| Formula | Symmetry | System | Theory | Remark | Result |
|---|---|---|---|---|---|
| Co₅FeMn₆(001) surface | Immm | 11.9-Å-thick slab | HISS | doubtful | work function 3.86 eV |
| Co₂Ni₃Pt₂ | C2/m | - | HSE06 | - | calculated E_gap 0.00 eV |
| Fe₃Ru₃V₂ | R3m | osmium-for-iron substitution (next to 1 Fe, 7 Ru and 6 V), substitution level 1/12 | PBEsol | - | electronic density of states near the Fermi level (within about 0.4 eV) 0.926 states/eV per atom; spin polarisation near the Fermi level -4.91 %; total magnetization of the cell 29.02 Bohr magnetons; largest atomic spin magnetic moment 2.786 Bohr magnetons |
| Cu₂FeSc₈ | C2/m | neutral interstitial scandium, 33-atom host supercell, chemical potentials taken from the elemental phases | PET-OMat-S (machine-learned potential) | - | defect formation energy 2.16 eV |